Computed values

With DFT (r2SCAN), we obtain for V_N^0 in Mn2NH (R-3m, no. 166) (28-atom supercell, referenced to the pure elements) (remark: doubtful) an E_form of 0.83 eV.

Calculations on ordered CsPbI0.5Cl1.5Br (Fmmm, no. 69) with PBE+D3 yield a mean atomic volume of 41.1 Å3/atom.

With DFT (r2SCAN), we obtain for the (010) surface of Ge3SSeTe (Cm) (8.0 Å film) a computed electronic band gap of 0.88 eV.

With rev-vdW-DF2, we obtain for Si3GeCSn (Cm, no. 8) a formation energy per atom of 0.40 eV atom⁻¹.